1. Na2Ba2UO2S4 in P-1, No. 2, +4.5% biaxial strain in the (001) plane, other dimensions held: PET-OMat-S (machine-learned potential) energy relative to the unstrained cell 21.21 meV/atom, mean in-plane stress, positive in tension 2.784 GPa
2. Cr2TaNbC4 in Imma, No. 74, Imma order with 46% unlike pairs: r²SCAN magnetic moment 0.56 μB per atom
3. Pt7Co in I4/mmm, No. 139: r²SCAN (remark: not the ground state) volume 14.9 Å³ per atom
4. AlB2-type hafnium diboride in P6/mmm, No. 191, +1% uniaxial strain along [0001]: r²SCAN (remark: without LO-TO splitting) highest zone-center phonon 821 cm⁻¹
5. hcp tantalum: optB88-vdW density of states within about 0.2 eV of the Fermi level 1.322 states/eV per atom
6. Ba3CaSn2O8 in P-3m1: r²SCAN electron effective mass 0.43 electron masses
7. MnNi5Ga4 in P4/mmm, No. 123, on the lattice of MnNi5Al4: r²SCAN density of states within about 0.2 eV of the Fermi level 0.465 states/eV per atom, spin polarisation near the Fermi level -14.49 %, largest spin moment on one atom 3.622 μB
8. NpGa3 in P4/mmm, No. 123, +2.25% uniaxial strain along [110]: HSE (remark: not the ground state) magnetic moment 0.00 μB per atom
9. Zr2IrAu in Pmc21, No. 26: PET-OMat-S (machine-learned potential) formation energy -0.76 eV per atom
10. LaPdSb2 in P4/nmm, No. 129: GGA-PBEsol volume 24.8 Å³ per atom
11. CH3F in P21/c, No. 14, at 2 GPa: GW (G0W0 from r2SCAN) (remark: doubtful: the cells may differ in a second way, such as a distortion that only some of them made, so their differences needn't come from the stated change) computed band gap 11.40 eV
12. VRuFe2 in P4/mmm, No. 123: MS1 (remark: doubtful) magnetic moment 0.66 μB per atom
13. MnFe2Zn3 in Cmmm, No. 65: PET-OMat-S (machine-learned potential) shear modulus (Hill average) 53.13 GPa, Young's modulus (Hill average) 136.3 GPa, Poisson's ratio (Hill average) 0.283, longitudinal speed of sound in a polycrystal 4.753 km/s, transverse speed of sound in a polycrystal 2.616 km/s, elastic Debye temperature 369.8 K
14. In2B2Al3Sb7 in R3m, No. 160: PET-OMat-S (machine-learned potential) bulk modulus 50 GPa
15. Mo3PtB4 in Pmmm, No. 47: r²SCAN volume 10.4 Å³ per atom
16. Ba2CuNi3P8 in P-4m2, No. 115: r²SCAN lattice constant a 6.547 Å, lattice constant c 5.811 Å, density 5.080 g/cm³, mean distance to the nearest neighbour 2.364 Å
17. C9H7P3 in P-1, No. 2, +2% biaxial strain in the (001) plane: HSE06+D3 lattice constant a 4.327 Å, lattice constant b 9.587 Å, lattice constant c 13.58 Å, density 1.260 g/cm³, mean distance to the nearest neighbour 1.235 Å, shortest distance from P to its first shell of neighbours 1.543 Å
18. C6H8B2O4 in P-1, No. 2: HSE06+D3(BJ) (remark: doubtful: it includes the strain energy of another functional's geometry) formation energy -0.73 eV per atom
19. MnV2S6 in C2/m, No. 12: r2SCAN+D3(BJ) (remark: doubtful: it includes the strain energy of another functional's geometry) formation energy -0.96 eV per atom
20. KTiTe2 in R3m, No. 160: GGA-PBEsol elastic constant C12 15.64 GPa, elastic constant C13 25.11 GPa, elastic constant C33 69.55 GPa, elastic constant C44 22.85 GPa, largest spin moment on one atom 0.854 μB, Poisson's ratio (Hill average) 0.252
21. Ba3Mg2Cu2Sb4 in P-3m1, No. 164: vdW-DF3-opt2 (remark: doubtful: the gap is so narrow that the bands may be inverted) electron effective mass 0.58 electron masses
22. InGa3Al4As8 in C2, No. 5, at 4.5 GPa: r2SCANh computed smallest direct gap 1.885 eV
23. ScAg3As2O8 in C2/m, No. 12: WC (remark: doubtful: it includes the strain energy of another functional's geometry) formation energy -1.26 eV per atom
24. Pb3Cd2Se2Te3 in Immm, No. 71: MACE-MPA-0 (machine-learned potential) volume 30.8 Å³ per atom